{"formula": "amorphous Ga-Zn-O with Ga:Zn = 1:5", "case": "O atom (neighbours Zn at 1.92 Å (which has 4 O), Zn at 1.97 Å (4 O), Ga at 1.99 Å (5 O), Zn at 2.08 Å (4 O)), sample 1, generated by quenching, no defect introduced", "xc": "r²SCAN", "remark": "not checked against measurements; a learned potential made the glass", "O 1s binding energy shift in the initial-state approximation, relative to the O mean in the pristine film [eV]": -0.09}
{"formula": "HCl-assisted oxidation by H₂O₂ in water of the Ge-Si bond in a GeH₂(SiH₃)-SiH₃ cluster representing SiGe", "case": "extra explicit H2O: 3, etchant: 1 M and preassociated, oxidation: single-step", "xc": "PBE0-D3(BJ)/SMD//B3LYP-D4", "remark": "this method missed its lab check; the change with temperature is unreliable; ωB97M-V's barriers for Ge and SiGe are far above those from measured etch rates", "log₁₀(k_TST/s⁻¹) per bond (80 °C, [preassociated etchant] = 1 M)": -6.8}
{"formula": "nitrogen substituting for oxygen together with added hydrogen near the amorphous HfO₂/amorphous InGaZn₄O₇ interface", "case": "6.7 Å into the a-InGaZn₄O₇ from interface 1", "xc": "HSE06", "remark": "one site in one model; the passivant doesn't stay bonded at the defect; its depth differs with its charge; this method missed its lab check", "isotropic N-14 hyperfine coupling constant of the atom with the largest spin density, charge state +4 [MHz]": 19.4}
{"formula": "NiSi", "sg": "Pnma", "case": "MnP-type structure, axes b < a < c, in shear on (010) along [001], other stresses relaxed", "xc": "RPBE", "remark": "the same calculation in r2SCAN missed its lab check; not well converged with the k-mesh, so an early peak may not be real", "ideal shear strength (first maximum of the true stress) [GPa]": 8.41}
{"formula": "HCl* → Cl* + H* on Si-terminated Mo₅Si₃(110)", "xc": "r²SCAN+rVV10//rev-vdW-DF2", "remark": "the same calculation in rev-vdW-DF2 missed its lab check", "activation energy from the adsorbed reactant [eV]": 0.08, "transition-state energy referenced to the vapor-phase reactant [eV]": -0.16}
{"formula": "CaAg₂Ge₂", "sg": "I4/mmm, no. 139", "case": "(110)-oriented single crystal, current direction [11̄0], completely diffuse boundary scattering at the surfaces", "xc": "r²SCAN + a Boltzmann size-effect model", "remark": "not checked against measurements; its bulk resistivity comes from a calculation that missed its lab check", "electrical resistivity as a 5 nm thin film at 295 K [μΩ cm]": 33.8, "electrical resistivity as a 10 nm thin film at 295 K [μΩ cm]": 23.9, "electrical resistivity as a 20 nm thin film at 295 K [μΩ cm]": 18.6}
{"formula": "polar orthorhombic ZrO₂ (space group 29) with cation-site Tm at 18.8% and compensating O vacancies on 4.69% of the O sublattice", "case": "stress-free, one Zr₂₆Tm₆O₆₁ SQS, monodomain, 1 = long axis, 3 = polarization direction with fluorite as the nonpolar reference", "xc": "r²SCAN", "remark": "not checked against measurements; the polar phase is strongly distorted", "stiffness tensor element c44 [GPa]": 62, "stiffness tensor element c55 [GPa]": 59, "stiffness tensor element c66 [GPa]": 68}
{"formula": "polar orthorhombic (Pca21) HfO2 with Sn on 6.25% of the cation sites", "case": "stress-free, one quasi-random Hf30Sn2O64 cell", "xc": "r²SCAN+rVV10", "remark": "not checked against measurements", "Hill-averaged bulk modulus [GPa]": 217, "shear modulus (Voigt–Reuss–Hill average) [GPa]": 118}
{"formula": "two H sitting in one O vacancy of amorphous In-Ga-Zn oxide having In:Ga:Zn = 1:3:6", "xc": "HISS", "remark": "a learned potential made the glass; not checked against measurements", "std. dev. of ΔE_r per H over sites, vacancy filled from H₂ gas, charge 0 when empty and 0 when filled, Fermi level at the conduction band minimum [eV]": 0.27, "std. dev. of ΔE_r per H over sites, vacancy filled from H₂ gas, charge +2 when empty and 0 when filled, Fermi level at the conduction band minimum [eV]": 0.30}
{"formula": "H2O2 adsorbed on AlN(0001), with NH2 on three in four of the top Al atoms and NH3 on the rest", "case": "coverage 1.00 per nm², intact", "xc": "HSE06-D3//r²SCAN+rVV10", "remark": "not checked against measurements; the slab has an unscreened polarization field", "E_ad (negative values indicate attraction to the surface) [eV]": -0.43}
{"formula": "tetragonal (P42/nmc) ZrO2 with Al on 6.25% of the cation sites, Ga on 6.25% of the cation sites and compensating vacancies on 3.12% of the O sites", "case": "stress-free, one quasi-random Zr28Al2Ga2O62 cell", "xc": "LDA", "remark": "the same calculation in r2SCAN+rVV10 missed its lab check; the polar phase is strongly distorted; the tetragonal cell is distorted, and is tetragonal only on average", "ΔE relative to the polar Pca2_1 phase [meV per formula unit]": -37.3}
{"formula": "amorphous In-Ga-Zn oxide (In:Ga:Zn = 3:1:2)", "case": "In atom (neighbours O at 2.14, 2.15, 2.20, 2.25 and 2.26 Å; H at 1.78 Å; nearest metal Zn at 3.00 Å; 1.78 Å from the defect) at interstitial H (charge -1; as H on metal; nearest metals In at 1.8 Å, Ga at 2.2 Å, Zn at 2.3 Å, In at 3.1 Å and In at 3.3 Å)", "xc": "LAK on r²SCAN geometries", "remark": "such values missed their lab check, which had only other elements; a learned potential made the glass; usually not the lowest form at this charge", "¹¹⁵In NMR quadrupolar coupling parameter C_Q [MHz]": -235, "asymmetry parameter of the nuclear quadrupole interaction": 0.62}